Simulation summary

When a (112̄1)-oriented surface of Ca₂CuSi₃ (calcium copper silicide) (P6/mmm, hexagonal) is calculated with r²SCAN, the surface energy is 1.14 J/m².
When a (001)-oriented surface of Y-Ni-Rh-Bi compound Y₂NiRhBi₂ (P4̄m2, tetragonal) (no spin) is calculated with r²SCAN, the surface energy is 1.06 J/m².
When a (221)-oriented surface of SrY₂Ge₄O₁₂ (P4/nbm, tetragonal) is calculated with r²SCAN, the surface energy is 1.14 J/m².
We ran r²SCAN+U on a (010)-oriented surface of Li₂FeAlO₄ (lithium iron aluminum oxide) (Pc, monoclinic) and found that its surface energy is 1.43 J/m².
We ran r²SCAN on the (310) surface of ZnBe2S3 (Cmc21) and found that its surface energy is 0.58 J/m².
We ran r²SCAN on a (100)-oriented surface of Pa₃Co₂₀B₆ (protactinium cobalt boride) (Fm3̄m, cubic) and found that its surface energy is 2.32 J/m².
When a (0001)-oriented surface of NaLa₂S₃ (sodium lanthanum sulfide) (P3̄m1, trigonal) (another cut) is calculated with r²SCAN, the surface energy is 0.64 J/m².
We ran r²SCAN+rVV10 on a (213̄0)-oriented surface of GaAl₅P₆ (gallium aluminum phosphide) (P31m, trigonal) and found that its surface energy is 1.06 J/m².
When a (021)-oriented surface of SbC₂N₂F₅ (Cmcm, orthorhombic) is calculated with r²SCAN+rVV10, the surface energy is 0.16 J/m².
We ran r²SCAN+rVV10 on a (211̄)-oriented surface of tin dioxide (SnO₂) (P2₁/c, monoclinic) and found that its surface energy is 1.63 J/m².
We ran r²SCAN on a (101)-oriented surface of Be₄Zn₂As₂Te₃ (I4̄m2, tetragonal) and found that its surface energy is 0.47 J/m².
When the (100) surface of WPt3 (Cm) is calculated with r²SCAN, the surface energy is 2.54 J/m².